formula; space group; theory; remark; bulk over shear modulus; longitudinal sound speed [km/s]; transverse sound speed [km/s]; mean sound speed [km/s]; Debye temperature [K]; minimum lattice thermal conductivity [W/(m K)]
Sc4RhAl; F-43m; r²SCAN; metallic, and in good metals electrons carry most of the heat; 2.38; 5.58; 2.89; 3.24; 351; 0.84
Fe2Se3S; Pm; r²SCAN; -; 1.22; 6.39; 4.00; 4.40; 523; 1.3
Hf2Pd2InBi; I-42d; r²SCAN; -; 2.26; 4.14; 2.19; 2.45; 261; 0.61
rhodium vanadate (RhVO4); Cmcm; r²SCAN; -; 1.91; 6.01; 3.33; 3.71; 483; 1.3
Na2NiGaF7; Imma; r²SCAN+U; -; 1.82; 5.63; 3.17; 3.53; 456; 1.3
Ca3Au4Ge2; C2/m; r²SCAN; metallic, and in good metals electrons carry most of the heat; 2.42; 3.47; 1.79; 2.01; 214; 0.50
Mg6PtAg5; Cmmm; r²SCAN; metallic, and in good metals electrons carry most of the heat; 2.38; 4.17; 2.17; 2.42; 278; 0.70
Sr3Al2O6; I4/mmm; r²SCAN; -; 1.76; 6.97; 3.96; 4.40; 559; 1.5
C9H12OS5; P-1; r²SCAN+rVV10; -; 1.88; 3.54; 1.97; 2.20; 295; 0.85
BaSrMg2; P4/mmm; r²SCAN; metallic, and in good metals electrons carry most of the heat; 1.58; 3.41; 2.00; 2.22; 194; 0.36
BaAlPbH; P3m1; r²SCAN+rVV10; -; 1.25; 3.68; 2.29; 2.52; 258; 0.54
MgNi6Al5; Immm; r²SCAN; metallic, and in good metals electrons carry most of the heat; 2.12; 6.65; 3.58; 4.00; 520; 1.5
La3Mg4In4; Immm; r²SCAN; metallic, and in good metals electrons carry most of the heat; 1.36; 4.32; 2.63; 2.91; 287; 0.59
Be2Ge2AsP3; C2; r²SCAN; -; 1.29; 6.82; 4.21; 4.65; 528; 1.2
Sc3IrCu2; P-3m1; r²SCAN; metallic, and in good metals electrons carry most of the heat; 2.50; 4.95; 2.53; 2.83; 329; 0.85
Fe3NiSb4; P2/m; r²SCAN; metallic, and in good metals electrons carry most of the heat; 1.65; 4.29; 2.48; 2.76; 312; 0.74
Ag2GeS3; Imm2; r²SCAN; -; 4.94; 3.91; 1.56; 1.77; 187; 0.49
manganese aluminum (MnAl); Pmma; r²SCAN; metallic, and in good metals electrons carry most of the heat; 1.14; 6.45; 4.10; 4.51; 558; 1.4
VW4Mo; C2/m; r²SCAN; metallic, and in good metals electrons carry most of the heat; 2.14; 5.47; 2.94; 3.28; 392; 1.0
Zr2CrAl3; P63/mmc; r²SCAN; metallic, and in good metals electrons carry most of the heat; 1.29; 6.91; 4.26; 4.70; 537; 1.3
Sr3Pt7Si2; R-3m; r²SCAN; metallic, and in good metals electrons carry most of the heat; 2.30; 4.04; 2.12; 2.37; 265; 0.65
VFe2Rh; P4/mmm; r²SCAN; metallic, and in good metals electrons carry most of the heat; 3.33; 5.42; 2.51; 2.83; 360; 1.1
K4UO2(PO4)2; P42/nmc; r²SCAN; -; 2.01; 4.96; 2.71; 3.03; 353; 0.89
Zr3P2; Pnma; r²SCAN; metallic, and in good metals electrons carry most of the heat; 1.87; 6.50; 3.63; 4.04; 452; 1.1
Co9FeO20; P-1; r²SCAN+U+rVV10; -; 1.87; 5.17; 2.89; 3.21; 444; 1.3
Ni3Al9Si; P63/mmc; r²SCAN; metallic, and in good metals electrons carry most of the heat; 2.35; 6.90; 3.60; 4.03; 500; 1.4
HfMn6Al6; Imm2; r²SCAN; metallic, and in good metals electrons carry most of the heat; 1.19; 6.09; 3.83; 4.22; 511; 1.3
CsVO2(SeO3); P21; r²SCAN; -; 2.28; 3.40; 1.79; 2.00; 225; 0.55
Co2AlSi; Fm-3m; r²SCAN; metallic, and in good metals electrons carry most of the heat; 1.81; 7.61; 4.29; 4.78; 643; 1.8
Y2Cu2In3; C2/m; r²SCAN; metallic, and in good metals electrons carry most of the heat; 1.88; 4.34; 2.42; 2.69; 289; 0.66
La2Mg4IrAg; Amm2; r²SCAN; metallic, and in good metals electrons carry most of the heat; 2.76; 3.78; 1.87; 2.10; 217; 0.50
BeB2C2; Pmmn; r²SCAN; -; 1.24; 13.4; 8.37; 9.22; 1386; 4.3